Calculated properties

[DFT (PBEsol)] bulk diffusion of Cu in fcc Al (remark: the same calculation in r2SCAN missed its lab check): Em of the substitutional Cu–Al vacancy pair = 0.59 eV